Computed values

formula, theory, remark, ΔE_sub of Al relative to the most stable Al state there [eV], excess energy of the Al_Ru–V_Ru defect complex over the most favorable Al state there [eV]
Al diffusion along the (20-21)[1-210] symmetric tilt grain boundary in hcp Ru, PBEsol, the same calculation in r2SCAN missed its lab check, 0.00, 1.94